Relaxed structures from a DFT study of the aqueous equilibrium [Ge(OH)5]⁻ + C2H5NO2 ⇌ [Ge(C2H3NO2)(OH)3]⁻ + 2 H2O; ligand, in any protonation state: acetohydroxamate

They can include metastable forms and fragments. Learned potentials proposed many of the starting structures.

A dissolved species (2 C, 1 Ge, 8 H, 1 N and 6 O atoms, charge -1, singlet), relaxed in B3LYP-D4 in a continuum of water:
18
pbc="F F F"
Ge -0.787 -1.572 -0.458
C 1.397 2.787 0.472
C 1.304 1.285 0.436
O 2.205 0.577 -0.074
N 0.2 0.754 0.97
O 0.012 -0.591 1.08
H 0.524 3.255 0.949
H 2.307 3.072 1.022
H 1.494 3.163 -0.558
O 0.705 -1.32 -1.443
O -2.086 -0.295 -0.494
O -1.504 -2.595 -1.841
O -0.93 -2.948 0.724
H -0.536 1.342 1.359
H 1.341 -0.748 -0.957
H -2.679 -0.474 -1.24
H -2.317 -3.036 -1.555
H -0.652 -2.657 1.607

A dissolved species (2 C, 1 Ge, 6 H, 1 N and 5 O atoms, charge -1, singlet), relaxed in B3LYP-D4 in a continuum of water:
15
pbc="F F F"
Ge -1.331 0.374 0.047
C 2.608 -0.957 -0.148
C 1.313 -0.215 -0.219
O 0.223 -0.818 0.211
N 1.271 0.993 -0.695
O -0.048 1.5 -0.681
H 2.541 -1.885 -0.739
H 2.82 -1.242 0.895
H 3.433 -0.342 -0.531
O -2.238 -0.897 -0.869
O -1.514 0.298 1.852
O -2.671 1.599 -0.3
H -1.706 -1.706 -0.92
H -2.406 2.488 -0.021
H -2.295 0.808 2.119

A dissolved species (2 C, 1 Ge, 8 H, 1 N and 6 O atoms, charge -1, singlet), relaxed in B3LYP-D4 in a continuum of water:
18
pbc="F F F"
Ge -0.184 -1.231 1.2
C 0.501 2.307 -2.181
C -0.039 1.737 -0.897
O 0.096 2.328 0.201
N -0.66 0.557 -0.994
O -1.276 -0.036 0.067
H 0.312 1.658 -3.047
H 1.585 2.464 -2.072
H 0.035 3.289 -2.356
O 0.786 -2.36 2.337
O 0.81 0.157 1.79
O -1.802 -1.6 1.95
O 0.295 -2.102 -0.329
H -0.748 0.076 -1.888
H 0.484 -3.277 2.258
H 0.52 0.993 1.362
H -1.669 -2.18 2.715
H 0.953 -2.781 -0.115

A dissolved species (2 C, 1 Ge, 8 H, 1 N and 6 O atoms, charge -1, singlet), relaxed in B3LYP-D4 in a continuum of water:
18
pbc="F F F"
Ge -0.029 -1.214 1.477
C 0.5 1.813 -2.49
C 0.367 1.459 -1.033
O 1.17 1.884 -0.171
N -0.652 0.651 -0.717
O -0.964 0.328 0.571
H 0.444 2.907 -2.594
H -0.277 1.349 -3.113
H 1.492 1.492 -2.844
O 0.794 -2.578 2.425
O 1.535 -0.32 1.44
O -1.255 -0.921 2.788
O -0.462 -2.324 0.1
H -1.316 0.344 -1.427
H 0.161 -3.282 2.629
H 1.432 0.541 0.972
H -1.873 -0.224 2.517
H -1.068 -1.904 -0.529

A dissolved species with 12 outer waters (2 C, 1 Ge, 30 H, 1 N and 17 O atoms, charge -1, singlet), relaxed in B3LYP-D4 in a continuum of water:
51
pbc="F F F"
Ge -0.702 -0.411 0.119
C 3.181 -1.827 -0.442
C 1.91 -1.052 -0.36
O 0.814 -1.664 -0.005
N 1.898 0.224 -0.632
O 0.6 0.757 -0.496
H 3.066 -2.648 -1.167
H 3.404 -2.276 0.539
H 4.015 -1.181 -0.748
O -1.724 -1.386 -0.984
O -0.779 -0.834 1.891
O -1.931 0.972 0.186
H -1.342 -2.281 -1.185
H -1.575 1.721 0.728
H -1.644 -0.553 2.262
O -0.803 -3.862 -1.623
H -1.549 -4.443 -1.836
H -0.372 -4.274 -0.83
O -2.232 -0.303 -3.46
H -2.067 -0.719 -2.578
H -3.055 -0.704 -3.775
O 2.988 1.932 -2.608
H 2.725 1.285 -1.909
H 2.173 2.445 -2.746
O 0.798 1.218 3.133
H 0.372 0.429 2.736
H 1.511 1.48 2.505
O 0.457 -4.896 0.564
H 0.168 -5.789 0.801
H 0.263 -4.34 1.361
O -2.5 2.198 -2.21
H -2.471 1.412 -2.8
H -2.355 1.793 -1.319
O -0.972 2.972 1.831
H -0.398 2.402 2.392
H -0.332 3.5 1.303
O 0.971 4.186 0.24
H 0.674 3.887 -0.658
H 1.166 5.131 0.163
O -0.009 -3.301 2.732
H -0.312 -2.406 2.431
H -0.719 -3.626 3.305
O 0.193 2.935 -2.045
H 0.356 2.111 -1.524
H -0.771 2.866 -2.237
O 2.697 2.199 1.304
H 2.167 2.938 0.933
H 2.646 1.503 0.613
O -3.4 0.203 2.392
H -3.118 0.534 1.508
H -4.082 -0.461 2.208

A dissolved species with 12 outer waters (2 C, 1 Ge, 32 H, 1 N and 18 O atoms, charge -1, singlet), relaxed in B3LYP-D4 in a continuum of water:
54
pbc="F F F"
Ge -0.367 0.403 0.297
C 2.533 4.409 0.829
C 2.109 2.987 1.073
O 2.913 2.027 0.957
N 0.83 2.805 1.4
O 0.338 1.575 1.723
H 1.708 5.122 0.954
H 3.342 4.66 1.533
H 2.938 4.488 -0.191
O 1.222 0.438 -0.568
O -1.61 1.68 -0.027
O -1.023 -0.774 -0.987
O -0.638 -0.816 1.629
H 0.143 3.568 1.429
H 1.907 0.896 -0.032
H -2.205 1.466 -0.784
H -1.974 -0.983 -0.858
H -0.183 -0.588 2.471
O 3.009 -2.558 0.942
H 2.084 -2.887 1.044
H 3.034 -2.253 0.009
O 2.582 -1.618 -1.66
H 3.18 -1.292 -2.349
H 2.079 -0.826 -1.334
O -1.183 0.086 -3.555
H -1.151 -0.776 -4.022
H -1.025 -0.175 -2.613
O -0.813 -2.592 -4.447
H -1.618 -3.121 -4.552
H -0.467 -2.831 -3.552
O -1.776 4.084 1.209
H -1.878 4.771 0.534
H -1.805 3.228 0.71
O 0.166 -2.992 -1.877
H 1.094 -2.678 -1.948
H -0.302 -2.18 -1.537
O 0.335 -3.342 1.004
H 0.242 -3.402 0.031
H -0.055 -2.463 1.226
O -3.422 1.099 -2.12
H -2.774 0.778 -2.784
H -3.699 0.282 -1.653
O 0.859 0.042 3.902
H 1.74 -0.21 3.532
H 0.658 0.847 3.378
O -3.781 -1.259 -0.634
H -4.1 -2.115 -0.956
H -3.712 -1.345 0.352
O 3.241 -0.315 2.537
H 3.154 -1.095 1.936
H 3.085 0.472 1.972
O -3.286 -1.336 2.035
H -3.367 -2.212 2.44
H -2.311 -1.178 1.951
